{"compound": "VSe₂", "space_group": "R3m, rhombohedral", "system": "two-dimensional crystal, number of layers: 1", "method": "DFT-LDA", "magnetic moment per atom [μ_B/atom]": 0.29}
{"compound": "Na₃H₂I", "system": "slab cut parallel to the (100) plane, roughly 9 angstroms thick, using the ordered phase's crystallographic axes, outermost sodium atoms replaced by rubidium", "method": "DFT (PBEsol)", "vertical distance between the top and bottom atoms [Å]": 7.813, "nearest-neighbour distance from a substitution site to the rest of the slab [Å]": 2.694}